Calculated properties

We ran r2SCAN+rVV10 on the calcium chromium chloride CaCrCl6 (R-3, no. 148) and found that its calculated band gap is 0.00 eV.
We ran r2SCAN on strontium stannate (SrSnO3) (Imma, no. 74) and found that its onset of strong absorption (10 per μm) is 4.019 eV, its reflectance at 589 nm is 11.45 %, its refractive index at 589 nm is 2.023, its extinction coefficient at 589 nm is 0.000, its refractive index at 193 nm is 2.280 and its extinction coefficient at 193 nm is 0.338.
We ran SevenNet-l3i5 (machine-learned potential) on the Mn-Ni compound MnNi5 (Cmmm, no. 65) and found that its bulk modulus is 171 GPa.
We ran r2SCAN on the Fe-Co-Pt-Ni compound FeCo3Pt2Ni2 (P-4m2, no. 115) (at 4 gigapascals) and found that its density of states within about 0.2 eV of the Fermi level is 0.627 states/eV per atom, its spin polarisation near the Fermi level is -58.97 % and its largest spin moment on one atom is 3.220 μB.
We ran r2SCAN+rVV10 on C3Pb4Si (P-6m2, no. 187) and found that its volume is 22.9 Å³ per atom.
We ran HSE06 on the Ti-Mo-Au-Al compound TiMoAuAl5 (Pmm2, no. 25) and found that its lowest optical phonon at the zone centre (negative if imaginary) is 85.20 cm⁻¹.
We ran MACE-MPA-0 (machine-learned potential) on the Zn-Sc-Bi compound ZnScBi (P4/nmm, no. 129) (remark: doubtful: it relaxed to a cell whose proportions differ from the given one's by over 8%) and found that its formation energy is -0.32 eV per atom.
We ran PBEsol on Y3Ni2MnAl3 (P-62m) (-2.25% biaxial strain in the (0001) plane) and found that its net magnetic moment is 0.33 μB per atom.
We ran r2SCAN on the La-Mn-Ti-Pb compound LaMnTiPb2 (I-4m2, no. 119) (remark: not the ground state; doubtful) and found that its bulk modulus is 64 GPa.
We ran r2SCAN on the Ta-Cr-Fe compound Ta2Cr3Fe (R-3m, no. 166) and found that its volume is 13.6 Å³ per atom.
We ran LDA on NbOBr2I (C2) (remark: doubtful) and found that its mean electron effective mass is 3.41 electron masses.
We ran EV93 on the cobalt nickel aluminum silicide CoNiAlSi2 (P21/m, no. 11) and found that its density of states within about 0.4 eV of the Fermi level is 0.242 states/eV per atom.
We ran MACE-MPA-0 (machine-learned potential) on CoNiInSb (Pmma) (remark: without LO-TO splitting) and found that its highest zone-center phonon frequency is 228 cm⁻¹.
We ran B3LYP on Ag2GeS2Se2Sr (P1, no. 1) and found that its calculated smallest direct gap is 1.506 eV.
When silicon dioxide (SiO2) (I41/amd, no. 141) (uniaxial strain ∥ [100]: +1%) is calculated with r2SCAN, the energy relative to the unstrained cell is 0.766 meV/atom and the uniaxial stress, positive in tension is 1.237 GPa.
When the Cr-Pt-Ag-Au compound Cr2Pt2AgAu3 (Fmmm, no. 69) is calculated with MACE-MPA-0 (machine-learned potential), the bulk modulus is 152 GPa.
When Ba3BiNa3Sb2 (P-62m, no. 189) (+1.2% [11-20]/[0001] shear strain) is calculated with r2SCAN, the mean electron effective mass is 0.24 electron masses.
When Sr2AlSbO6 (Fm-3m) is calculated with GW (G0W0 from PBE), the calculated band gap is 4.33 eV.
We ran LDA on TiCuPt3Al (Amm2) (remark: doubtful: it includes the strain energy of another functional's geometry) and found that its formation energy is -0.68 eV per atom.
When RuIrCuZn (F-43m) (on the lattice of FeIrCuZn) is calculated with v2-sregTM, the mean Fermi velocity is 2.374 10⁵ m/s.
When BaSr3SeTe3 (Amm2) (+1% biaxial strain in the (010) plane) is calculated with PBEsol, the volume is 36.6 Å³ per atom.
When the calcium nickel nitride Ca2NiN2 (I4/mmm, no. 139) is calculated with LDA+U, the largest spin moment on one atom is 1.188 μB.
When the aluminum bismuth telluride AlBiTe (Pnma, no. 62) (lattice fixed to that of InBiTe) is calculated with r2SCAN, the calculated smallest direct gap is 0.927 eV.
When Zr8In4Zn3Ga (I4/mmm) is calculated with vdW-DF3-opt2, the density of states within about 0.4 eV of the Fermi level is 0.723 states/eV per atom.